## intermetallic Ca₁₀InHg₅ (#67), distant pair
DFT (LDA) results
electronic density of states near the Fermi level (within about 0.4 eV): 0.952 states/eV per atom

## ordered Fe₃Ga₀.₂Al₀.₈ (#123)
HISS results
remark: doubtful: it relaxed to a cell whose proportions differ from the given one's by over 8%
electronic density of states near the Fermi level (within about 0.4 eV): 0.337 states/eV per atom
spin polarization near the Fermi level: -39.23 %
maximum spin magnetic moment on a single atom: 3.121 Bohr magnetons

## intermetallic CaIrSn₃ (#107), neutral antisite Ir on the Ca sublattice, calculated in a cell of 25 atoms
DFT-PBEsol results
electronic density of states near the Fermi level (within about 0.4 eV): 0.448 states/eV per atom

## intermetallic Pd₁₃Ag₃ (#38), neutral Pd vacancy (site 4 of 7), calculated in a cell of 32 atoms
DFT-HSE06 results
electronic density of states near the Fermi level (within about 0.4 eV): 0.895 states/eV per atom

## Zr₅Pb₃As (zirconium lead arsenide) (#193), Sn at the As position, 1-in-4 replacement
DFT-HSE06 results
electronic density of states near the Fermi level (within about 0.4 eV): 0.408 states/eV per atom

## intermetallic TaMo₂ (#139), neutral antisite Ta on the Mo sublattice, calculated in a cell of 27 atoms
MVS results
electronic density of states near the Fermi level (within about 0.4 eV): 0.498 states/eV per atom

## Pt6CuSb (P4/mmm)
DFT-PBEsol results
electronic density of states near the Fermi level (within about 0.4 eV): 0.729 states/eV per atom

## ordered Ba₀.₅Ca₀.₅N₂ (#5), neutral Ca vacancy, calculated in a cell of 24 atoms
DFT (LDA) results
electronic density of states near the Fermi level (within about 0.4 eV): 0.463 states/eV per atom

## intermetallic La₃Au₂Ag₃ (#157)
HSEsol results
electronic density of states near the Fermi level (within about 0.4 eV): 0.613 states/eV per atom

## infinite-layer SrCuO₂ (#123)
HISS results
electronic density of states near the Fermi level (within about 0.4 eV): 0.136 states/eV per atom

## LiVO₂ (lithium vanadium oxide) (#141), neutral native Li interstitial, calculated in a cell of 32 atoms
WC results
electronic density of states near the Fermi level (within about 0.4 eV): 0.468 states/eV per atom
net spin magnetization integrated over the cell: 0.000 Bohr magnetons
maximum spin magnetic moment on a single atom: 1.602 Bohr magnetons

## TaZrS₄ (tantalum zirconium sulfide) (#10)
v2-sregTM results
electronic density of states near the Fermi level (within about 0.4 eV): 0.391 states/eV per atom

## Fe5Al8 (I-43m)
DFT-r2SCAN results
electronic density of states near the Fermi level (within about 0.4 eV): 0.340 states/eV per atom
spin polarization near the Fermi level: -36.26 %
maximum spin magnetic moment on a single atom: 2.130 Bohr magnetons

## Zr3Nb2Ge3 (P63/mcm), neutral Zr-on-Nb antisite, 32-atom cell
DFT-r2SCAN results
electronic density of states near the Fermi level (within about 0.4 eV): 0.536 states/eV per atom

## pyrochlore europium stannate, N at the O position (next to 4 Eu), 1-in-28 replacement
DFT-r2SCAN results
electronic density of states near the Fermi level (within about 0.4 eV): 0.234 states/eV per atom
spin polarization near the Fermi level: 99.40 %
net spin magnetization integrated over the cell: 47 Bohr magnetons
maximum spin magnetic moment on a single atom: 5.907 Bohr magnetons

## intermetallic BaCoGa₆ (#123), Zn at the Ga position (next to 5 Ga), doped with 16.7% zinc
WC results
electronic density of states near the Fermi level (within about 0.4 eV): 0.574 states/eV per atom

## TaV₂SnS₈ (tantalum vanadium tin sulfide) (#10), In at the vanadium position (site 2 of 2), 1-in-4 replacement
r2SCAN+D3(BJ)-ATM results
electronic density of states near the Fermi level (within about 0.4 eV): 0.308 states/eV per atom
spin polarization near the Fermi level: 75.73 %
net spin magnetization integrated over the cell: 3.989 Bohr magnetons
maximum spin magnetic moment on a single atom: 1.636 Bohr magnetons

## Zr₂Ti₃VC₆ (zirconium titanium vanadium carbide) (#123), Hf at the Zr position, 1-in-8 replacement
vdW-DF2 results
electronic density of states near the Fermi level (within about 0.4 eV): 0.296 states/eV per atom

## intermetallic Fe₂NiPt (#123)
MS1 results
electronic density of states near the Fermi level (within about 0.4 eV): 0.612 states/eV per atom
spin polarization near the Fermi level: -37.53 %
maximum spin magnetic moment on a single atom: 2.928 Bohr magnetons

## intermetallic Fe₅Co₃Pt₈ (#6)
optB88-vdW results
electronic density of states near the Fermi level (within about 0.4 eV): 0.888 states/eV per atom
spin polarization near the Fermi level: -51.02 %
maximum spin magnetic moment on a single atom: 3.055 Bohr magnetons

## Si₃GeSn₂ (#156), Al at the Si position (site 5 of 6), 1-in-18 replacement
r2SCAN+rVV10 results
electronic density of states near the Fermi level (within about 0.4 eV): 0.129 states/eV per atom

## TaMo3S4Se4 (Pm)
DFT (LDA) results
electronic density of states near the Fermi level (within about 0.4 eV): 0.317 states/eV per atom

## La3Y3ScSe8 (R-3m), neutral Y vacancy, 30-atom cell
DFT-HSE06 results
electronic density of states near the Fermi level (within about 0.4 eV): 0.322 states/eV per atom

## Mg4Zr4Cu3AgIn4 (P-43m)
DFT-r2SCAN results
remark: doubtful
electronic density of states near the Fermi level (within about 0.4 eV): 0.476 states/eV per atom

## Ca₈As₅Se (#82), neutral native As interstitial, calculated in a cell of 28 atoms
DFT-PBEsol results
electronic density of states near the Fermi level (within about 0.4 eV): 0.225 states/eV per atom

## La₂AuCu₄Si₃ (lanthanum gold copper silicide) (#21), Ga at the Si position (5-fold site), 1-in-9 replacement
DFT-r2SCAN results
electronic density of states near the Fermi level (within about 0.4 eV): 0.416 states/eV per atom

## ordered ScTe₀.₅Se₀.₅ (#160), S at the Te position, 1-in-7 replacement
r2SCAN+SOC results
electronic density of states near the Fermi level (within about 0.4 eV): 0.472 states/eV per atom

## intermetallic HfMn₂Pt₉ (#123), neutral Mn vacancy, calculated in a cell of 24 atoms
mBEEF results
electronic density of states near the Fermi level (within about 0.4 eV): 0.733 states/eV per atom
spin polarization near the Fermi level: 13.78 %
net spin magnetization integrated over the cell: 12.74 Bohr magnetons
maximum spin magnetic moment on a single atom: 4.187 Bohr magnetons

## Co2Sb3 (R-3c)
DFT (LDA) results
remark: doubtful: the average over energy may be far from the value at the Fermi level itself, and can even change the other way
electronic density of states near the Fermi level (within about 0.4 eV): 0.718 states/eV per atom

## intermetallic NpIrSn (#189)
DFT-HSE06 results
electronic density of states near the Fermi level (within about 0.4 eV): 0.370 states/eV per atom
spin polarization near the Fermi level: 56.98 %
maximum spin magnetic moment on a single atom: 3.121 Bohr magnetons

## Ca2AuCuP2 (P-6m2), Hg substituting for Au, 1 in 4
DFT-PBEsol results
electronic density of states near the Fermi level (within about 0.4 eV): 0.326 states/eV per atom

## NbMo2Al8 (C2/m)
r2SCAN+D3(BJ)-ATM+SOC results
electronic density of states near the Fermi level (within about 0.4 eV): 0.350 states/eV per atom